bare Mo(110) versus amorphous Si3N4 with 4.3 NH2 and 4.3 NH per nm², initial uptake of bis(ethylbenzene)molybdenum after the inhibitor pyridine (100 Pa; a layer with a one-molecule gap in each cell wherever it stays), precursor at 10 Pa by transition-state theory on rev-vdW-DF2//r2SCAN+rVV10 (no better than guessing on published processes) (remark: this method missed its lab check on sticking probabilities; first steps on ideal surfaces, not a film's selectivity; one patch of a glass that a learned potential made; the slab has a lower form; this approach missed its lab check on selectivity; uptake on Mo(110) is rough; uptake on Si3N4 is rough) → log10(R_Mo(110)/R_Si3N4) for uptake at 150 °C 1.3, log10(R_Mo(110)/R_Si3N4) for uptake at 250 °C 1.2, log10(R_Mo(110)/R_Si3N4) for uptake at 350 °C 1.1